Calculated properties

DFT (r2SCAN) gives a knocked-on oxygen atom in ZnGaInO4 (layered Ga/Zn-ordered phase, b < a < c, coordinated to 1 Ga + 3 In, 182 atoms, T = 0 K, direction about 3° from [001] at 56° to the closest bond, passing 1.7 Å from the O atom 4.5 Å along the path, one run at 15.7 eV recoil) (remark: not checked against measurements; may be off, as a trajectory didn't conserve energy well) a max. PE over trajectory frames (perfect lattice taken as zero) of 11.78 eV.